Simulation summary

ScIn₂Al₃N₆ in Cm, neutral aluminum on the indium site (Al(In)) (site 2 of 2), 36 atoms/cell by RS-DDH → calculated widest gap in the density of states around E_F 3.186 eV, calculated energy separation between the highest filled and lowest empty states 3.186 eV
MgLaPd₂Ga in I-4m2, neutral gallium-site vacancy (V(Ga)), 25 atoms/cell by DFT (r2SCAN) → electronic density of states near the Fermi level (within about 0.4 eV) 0.528 states/eV per atom
MnFe3Co2 in Cmmm by MEAM (force field) → V/N 11.6 Å³/atom
Rb₂YScS₄ in P-3m1, (11-20) slab, d_slab = 7.8 Å by r²SCAN+D3(BJ)-ATM → ionization potential (IP) 4.65 eV
Ta₈CaPd₇ in Amm2, far configuration by DFT (PBEsol) → electronic density of states near the Fermi level (within about 0.4 eV) 0.799 states/eV per atom, pair interaction energy (negative = attractive) -0.527 eV
Ta₄AlC₃ MAX phase by GAM → electronic density of states near the Fermi level (within about 0.4 eV) 0.316 states/eV per atom
TiTe in Pnma, (001) slab, d_slab = 10.0 Å by r²SCAN+rVV10 → electronic density of states near the Fermi level (within about 0.2 eV) 0.657 states/eV per atom
VTaO₄ in P2₁/c, (001) slab, d_slab = 10.0 Å by r²SCAN+D3(BJ) → ionization potential (IP) 4.87 eV
Pd₂AuZn, (110)-cut slab, around 9 Å in thickness by hybrid DFT (HSE06) → calculated energy band gap 0.00 eV
Ca₂TiPt₃Si₄ in P-4m2 by DFT (PBEsol) → electronic density of states near the Fermi level (within about 0.4 eV) 0.475 states/eV per atom
Rh₃Pt₁₃ in Amm2, neutral platinum-site vacancy (V(Pt)) (site 2 of 7), 32 atoms/cell by DFT (LDA) → electronic density of states near the Fermi level (within about 0.4 eV) 1.580 states/eV per atom
Pd₂PtGe₂ in Cmc2₁, (100) slab, d_slab = 3.8 Å by DFT (PBEsol) → electronic density of states near the Fermi level (within about 0.2 eV) 0.658 states/eV per atom
SrYPt2P2 in P-3m1, As substituting for P, 1 in 8 by PBEsol+D3(BJ)-ATM → electronic density of states near the Fermi level (within about 0.4 eV) 0.354 states/eV per atom
Zr5MoRh4 in P4/mmm, (110) surface, 4.7 Å film by hybrid DFT (HSE06) (remark: doubtful: it includes the strain energy of another functional's geometry) → surface energy σ 1.71 J m-2
Mn₂PtNi₅ in Pbam, gold incorporated on the platinum sublattice (Au(Pt)), on 1 of 4 sublattice sites by DFT (PBEsol) → ΔE_sub 0.72 eV
BaCaCuBiO5 in P4mm, N substituting for O (4-fold site), 1 in 20 by DFT (PBEsol) → electronic density of states near the Fermi level (within about 0.4 eV) 0.196 states/eV per atom